formula	symmetry	system	functional	result
ordered Hf0.5Zr0.5O2	#164	+4.5% [1-100]/[11-20] shear strain	PET-OMat-S+D3(BJ) (machine-learned potential)	strain energy E_s 11.93 meV/atom; shear stress component 6.165 GPa
SnHfO4	Cmmm	-	rev-vdW-DF2	minimum optical phonon frequency ω_min at the Γ point (imaginary modes negative) 114.1 cm⁻¹
NiNbS4	P-6m2	-	PBE+D3(BJ)	volume 17.6 Å³/atom
SnTaTe4	-	isolated sheet, under an in-plane biaxial strain of +2%	PBEsol	strain energy E_s 6.731 meV/atom; mean in-plane 2D stress (positive = tensile) 1.097 N/m